Within HSE06 ΔSCF on r²SCAN+rVV10 geometries, a Cl atom (no bond to the surface; accepting 3 H bonds from O) of reacted SiCl4 (split into Cl3Si (on Hf and O) and Cl (with no bond to the surface)) on HfO2(-111) (monoclinic, hydroxylated, 2.3 terminal OH + 2.3 bridging OH + 2.3 H2O per nm²) (coverage 0.76 per nm²) (remark: not checked against measurements; other products may be lower) is found to have a Cl 2p3/2 binding energy shift relative to Cl bonded to Si in gas-phase SiCl4 of -4.56 eV.
a shorted parallel-plate capacitor made of (0001)-oriented WZ AlN and (111)-oriented, titanium-terminated TiN electrodes (8 cation planes thick, rock-salt TiN strained to fit the film, abrupt single-domain model, with 1 N added for each outermost cation at its top interface, polarized toward the top interface, planes counted from the interface that the polarization points away from) was studied in r²SCAN+rVV10 (remark: not checked against measurements), where its LDOS at E_F (cation plane 1) equals 0.011 per eV per cation, its LDOS at E_F (cation plane 2) equals 0.00066 per eV per cation, its LDOS at E_F (cation plane 3) equals 8.7e-05 per eV per cation, its LDOS at E_F (cation plane 4) equals 7.8e-06 per eV per cation, its LDOS at E_F (cation plane 5) equals 5.2e-06 per eV per cation and its LDOS at E_F (cation plane 6) equals 3.2e-05 per eV per cation.
Within PBEsol on r²SCAN geometries, Ge on the Si site in pentatitanium trisilicide (No. 193) (rich limits set by the pure elements or spontaneous vacancies, ignoring other compounds) (remark: not checked against measurements) is found to have a solution energy of Ge under Ti-rich conditions, relative to bulk Ge of -2.07 eV and a solution energy of Ge under Si-rich conditions, relative to bulk Ge of 0.17 eV.
Within r²SCAN+rVV10, the band of the bend of SiH bonded to three Si (8 modes per cell) at the reacting site after the step GaCl3(g) → GaCl2* + Cl* (at two bonded surface atoms (bare Si and bare Si)) on Si(110) covered with hydrogen except at the reacting site (1.3 nm² cell) (remark: the product may have lower forms) is found to have a lowest harmonic frequency in the band of 604 cm^-1 and a ν̃_harm of the band's highest-wavenumber component of 652 cm^-1.
Within HSE06 on r²SCAN geometries, an O atom (bonded to 1 In and 2 Zn; 3.32 Å from the defect) at an O vacancy (charge 0; the missing O was bonded to 1 Ga and 2 Zn; nearest metals Ga at 1.4 Å, Zn at 1.5 Å, Zn at 2.1 Å, Zn at 3.1 Å and In at 3.5 Å) in amorphous phase of In-Ga-Zn-O with 2:1:3 cation stoichiometry (remark: such values missed their lab check; a learned potential made the glass) is found to have a ¹⁷O NMR quadrupolar coupling parameter C_Q of 6.30 MHz.
Within r²SCAN+rVV10, scandium and tungsten co-doped HfO2, monoclinic P21/c polymorph, 12.5% and 6.25% of cation sites respectively (stress-free, one quasi-random Hf26Sc4W2O64 cell) is found to have an angle between the a and c axes of the monoclinic cell (β) of 99.2 degrees and a cell volume per cation of 33.90 Å3.
Vanadium (V, which isn't a vacancy) on Si's site next to interstitial H in 4H-SiC (P63mc) (in its lowest form at each charge) was studied in r2SCAN meta-GGA (remark: not checked against measurements), where its relaxation volume ΔV_rel of the 0 charge state equals 7.9 Å3, its slope of the defect formation energy versus biaxial strain in the (001) plane (tensile positive) for charge state 0 equals -251 meV/%, its strain derivative of the defect formation energy for uniaxial stress along [100] (tensile strain positive), charge state 0, minimum over defect orientations equals -106 meV/% and its highest slope of formation energy vs. tensile strain among defect orientations, uniaxial stress along [100], charge 0 equals -98 meV/%.
Within HSE06 hybrid DFT, Ag on C's site in C (Fd-3m) (charge +1, spin 1, about C3v symmetry, nucleus: C with 4 C at 1.53 to 1.56 Å, 2.55 Å from the atom with the most spin, mean of 3 alike) is found to have a ¹³C isotropic hyperfine parameter a_iso of 5.99 MHz, a b(¹³C) (where A∥ = a + 2b) of -0.56 MHz, a spin density integrated over the atom's Voronoi cell of 0.016 electrons, a PAW-sphere s spin population of the atom of 0.002 electrons and a p-orbital spin population in the atom's PAW sphere of 0.010 electrons.
Within DD-r²SCAN, interstitial O next to interstitial O in InGaZnO4 (P2/m) (with its cations ordered, net spin 0 μB at charge +2 and 1 μB at charge +1, in a metastable form at charge +2) (remark: a lower electronic state was found; one charge is never the lowest (negative U); the pair isn't bound at some charges; one vibration describes it poorly; from an extrapolated curve; such values missed their lab check) is found to have a S (q = +1, from the q = +2 geometry) of 110.
An O atom (bonded to 1 In, 1 Ga and 1 Zn; 2.78 Å from the defect) at interstitial H (charge -1; as H on metal; nearest metals Ga at 1.6 Å, Zn at 2.6 Å, Ga at 2.8 Å, Zn at 2.9 Å and In at 3.0 Å) in amorphous phase of In-Ga-Zn-O with 1:2:1 cation stoichiometry was studied in r2SCAN meta-GGA (remark: such values missed their lab check; a learned potential made the glass; usually not the lowest form at this charge; includes a lasting rearrangement of the glass), where its ¹⁷O NMR quadrupolar coupling parameter C_Q equals 5.21 MHz and its quadrupolar asymmetry equals 0.33.
Within r²SCAN+rVV10, a wurtzite ZnO (0001) slab model (space group P63mc, 6 cation layers, no substrate) (2×2 cell, with 2 × (OH⁻ added on the positive face and H⁺ added on the negative face) per 36 Å² cell) (remark: not checked against measurements) is found to have a longitudinal surface stress along the 6.46 Å edge of the surface cell (negative if compressive) of 1.18 N/m, a surface stress τ transverse to the 6.46 Å unit-cell edge (τ > 0 tensile) of 1.00 N/m and a magnitude of the surface shear stress along the 6.46 Å cell edge of 0.03 N/m.
Within HSE06 hybrid DFT, interstitial Si in rhombohedral LaAlO3 (R-3c) is found to have a d_min(Si–O), q = +4 of 1.58 angstrom, a d_min(Si–O), q = +2 of 1.78 angstrom, a d_min(Si–O), q = +1 of 1.85 angstrom and a d_min(Si–O), q = 0 of 1.88 angstrom.
Within HSE06 on r²SCAN geometries, an In atom (bonded to 6 O; 3.81 Å from the defect) at an O vacancy (charge +2; the missing O was bonded to 2 In and 1 Zn; nearest metals Zn at 1.9 Å, In at 2.2 Å, In at 2.3 Å, In at 3.2 Å and In at 3.5 Å) in amorphous In-Ga-Zn oxide (In:Ga:Zn = 10:1:1) (remark: such values missed their lab check, which had only other elements; a learned potential made the glass) is found to have a nuclear quadrupole interaction constant C_Q(¹¹⁵In) of 210 MHz.
Within HSE06 hybrid DFT, Si on B's site next to a vacancy of N in BN (F-43m) (charge +1, spin 1/2, about Cs symmetry, nucleus: B with 4 N at 1.56 to 1.57 Å, 2.49 Å from the atom with the most spin, mean of 2 alike) (remark: in a test radical the isotropic part was over 25% off the all-electron value) is found to have an isotropic ¹¹B hyperfine coupling constant of 8.32 MHz and a ¹¹B anisotropic hyperfine constant b (A∥ = a + 2b) of 1.34 MHz.
Within DLPNO-CCSD(T)/CBS//B3LYP-D4 plus ωB97M-V/SMD solvation, oxidative attack of aqueous ClO⁻ on the Si–H bond of SiF3-H (3 further explicit waters, etchant at 1 mol/L, multistep oxidation) (remark: this method missed its lab check) is found to have a G_rel of the 1st intermediate (adduct, T = 25 °C, referenced to separated reactants) of -19.9 kJ/mol, a Gibbs energy of the Si–O bond-forming transition state (TS2) at 25 °C measured from the reactants at infinite separation of -3.0 kJ/mol, a Gibbs free energy of the second intermediate (adduct) relative to the separated reactants at 25 °C of -1.9 kJ/mol, a Gibbs energy of the third transition state relative to the separated reactants (H-O forms, Si-H breaks and O-Cl breaks, 25 °C) of 43.7 kJ/mol and a ΔG of the product complex vs. separated reactants (25 °C) of -411.4 kJ/mol.
Within PBEsol at r²SCAN's lattice, Si on the Hf site in ordered Hf0.5Zr0.5O2 (No. 7) (polar orthorhombic phase, Hf and Zr in alternate (001) planes, charge -1, C1 symmetry, local vibrational mode: the only one, mainly a stretch of O-Si) (remark: its lab check passed, but had no case like this) is found to have a harmonic wavenumber ν̃ of 777 cm^-1.